Computed values

1. SiSn in C2: r²SCAN-L theoretical energy separation between the highest filled and lowest empty states 0.067 eV
2. RaCoO6At in P312, neutral O vacancy, 27-atom cell: HSE06 hybrid DFT theoretical energy separation between the highest filled and lowest empty states 1.516 eV
3. stannite Cu2ZnGeS4, Si_Cu, 1 of 10 replaced: HSE06 hybrid DFT theoretical energy separation between the highest filled and lowest empty states 0.000 eV
4. stannite-type Cu2CdSnSe4, Te_Se, 1 of 16 replaced: HSE06 hybrid DFT theoretical energy separation between the highest filled and lowest empty states 0.609 eV
5. AgCNS in Pnnm, Se substituting for N, 25% Se: r2SCAN meta-GGA theoretical energy separation between the highest filled and lowest empty states 0.444 eV
6. Cl3 Ti1 in C2/c, neutral V_Cl (site 1 of 3), periodic cell with 32 atoms: rMS-RPBEl theoretical energy separation between the highest filled and lowest empty states 0.000 eV
7. Cr1 Mo2 O6 V1 in R3, Nb_Cr, 1 of 4 replaced: HSE06 hybrid DFT (remark: doubtful) theoretical energy separation between the highest filled and lowest empty states 0.000 eV
8. Ga4Al6P5Sb5 in Cm, As substituting for P (site 4 of 5), 20% As: DFT (PBEsol) theoretical energy separation between the highest filled and lowest empty states 0.000 eV